First-principles data

Y4PdCu2Zn (space group R-3m), (11-20) surface, 4.9 Å film; SevenNet-l3i5 (machine-learned potential); surface energy σ 0.64 J/m^2
ScKO2 (space group P6_3/mmc), (11-20) surface plane, d_slab = 8.0 Å; r2SCAN meta-GGA; surface energy σ 1.13 J/m^2
RhGaSb (space group F-43m), (110) surface, 8.6 Å film; r2SCAN meta-GGA; surface energy σ 0.92 J/m^2
ScRu2Ga2 (space group P4/mbm), (100) surface, 7.0 Å film; DFT (PBEsol); surface energy σ 2.22 J/m^2
Pd3Au4Cu (space group C2/m), (010) surface, 4.0 Å film; PET-MAD-S 1.6 (machine-learned potential); surface energy σ 1.37 J/m^2
CuIrBa (space group C2/m), (1 0 0) surface plane, d_slab = 21.2 Å; HSE06 hybrid DFT (remark: doubtful: it includes the strain energy of another functional's geometry); surface energy σ 0.49 J/m^2
Pd2Pt3 (space group I4/mmm), (1 1 0) surface plane, d_slab = 3.9 Å; HSE06 hybrid DFT (remark: doubtful: it includes the strain energy of another functional's geometry); surface energy σ 1.90 J/m^2
SnCr4S8 (space group F-43m), (0 0 1) surface plane, d_slab = 5.0 Å; MACE-MPA-0 (machine-learned potential); surface energy σ 0.29 J/m^2
simple cubic polonium, (3 1 1) surface plane, d_slab = 7.0 Å; DFT (PBEsol); surface energy σ 0.36 J/m^2
Mo3Nb2 (space group R-3m), (11-20) surface plane, d_slab = 9.0 Å; HSE06 hybrid DFT (remark: doubtful: it includes the strain energy of another functional's geometry); surface energy σ 2.94 J/m^2
MoWVGe6 (space group Fmm2), (1 0 0) surface plane, d_slab = 7.0 Å; WC (remark: doubtful: it includes the strain energy of another functional's geometry); surface energy σ 1.85 J/m^2
BaAl2S4 (space group I422), (100) surface, 7.7 Å film; DFT-LDA (remark: doubtful: it includes the strain energy of another functional's geometry); surface energy σ 0.33 J/m^2